First-principles data

Calculations on ordered Sr0.5Ca0.5SnO3 (R3, rhombohedral) with DFT-r2SCAN yield a ρ of 5.47 g cm⁻³, a signed distance to the hull of all other phases (positive above) of 41 meV per atom and a cohesive energy of 5.19 eV atom⁻¹.
With r2SCAN+U, we obtain for RbCrTiV2O8 (Cm) a ρ of 4.63 g cm⁻³ and a signed distance to the hull of all other phases (positive above) of 12 meV per atom.
Calculations on MnNbBO5 (P-1) with r2SCAN+U yield a ρ of 4.54 g cm⁻³ and a signed distance to the hull of all other phases (positive above) of 84 meV per atom.
With r2SCAN+U, we obtain for FeAl(BO3)2 (R32) a ρ of 3.93 g cm⁻³ and a signed distance to the hull of all other phases (positive above) of 7 meV per atom.
With r2SCAN+rVV10, we obtain for Mo2NbTc3 (P-3m1, trigonal) a ρ of 10.51 g cm⁻³, a signed distance to the hull of all other phases (positive above) of 59 meV per atom, a cohesive energy of 6.50 eV atom⁻¹ and a D(E_F) of 0.90 per eV per atom.
Calculations on O6Sr4Ta (P4/mmm, tetragonal) with DFT-r2SCAN yield a ρ of 5.91 g cm⁻³, a cohesive energy of 5.91 eV atom⁻¹ and a D(E_F) of 0.121 per eV per atom.
Calculations on MgTe9 (C2, monoclinic) with r2SCAN+rVV10 yield a ρ of 5.93 g cm⁻³, a signed distance to the hull of all other phases (positive above) of 32 meV per atom and a cohesive energy of 2.62 eV atom⁻¹.
Calculations on SiAs2S4 (C2) with r2SCAN+rVV10 yield a ρ of 2.92 g cm⁻³, a signed distance to the hull of all other phases (positive above) of 55 meV per atom and a cohesive energy of 3.68 eV atom⁻¹.
Calculations on BeIr2Ti (Fm-3m, cubic) with DFT-r2SCAN yield a ρ of 14.13 g cm⁻³, a signed distance to the hull of all other phases (positive above) of -43 meV per atom, a cohesive energy of 6.57 eV atom⁻¹ and a D(E_F) of 0.02 per eV per atom.
With DFT-r2SCAN, we obtain for Ag2HgSiO4 (Fmm2) a ρ of 7.34 g cm⁻³, a signed distance to the hull of all other phases (positive above) of 81 meV per atom and a cohesive energy of 4.00 eV atom⁻¹.
With r2SCAN+U, we obtain for CuO2Rb3 (P41212, tetragonal) a ρ of 4.17 g cm⁻³ and a signed distance to the hull of all other phases (positive above) of 8 meV per atom.
With r2SCAN+rVV10, we obtain for Bi3Pb (R-3m, rhombohedral) a ρ of 10.08 g cm⁻³, a signed distance to the hull of all other phases (positive above) of 38 meV per atom, a cohesive energy of 2.65 eV atom⁻¹ and a D(E_F) of 0.46 per eV per atom.
With r2SCAN+rVV10, we obtain for AgInSeTe (Pna21, orthorhombic) a ρ of 5.86 g cm⁻³, a signed distance to the hull of all other phases (positive above) of 13 meV per atom and a cohesive energy of 3.15 eV atom⁻¹.
With DFT-r2SCAN, we obtain for IrNb6Si (Pmna, orthorhombic) a ρ of 9.62 g cm⁻³, a signed distance to the hull of all other phases (positive above) of 41 meV per atom, a cohesive energy of 6.75 eV atom⁻¹ and a D(E_F) of 0.72 per eV per atom.
Calculations on GaHoSc (Pnma, orthorhombic) with DFT-r2SCAN yield a ρ of 6.58 g cm⁻³, a signed distance to the hull of all other phases (positive above) of -19 meV per atom and a D(E_F) of 0.57 per eV per atom.
Calculations on Mg6Si5Sr3 (P63/m, hexagonal) with DFT-r2SCAN yield a ρ of 2.78 g cm⁻³, a signed distance to the hull of all other phases (positive above) of 75 meV per atom and a cohesive energy of 3.10 eV atom⁻¹.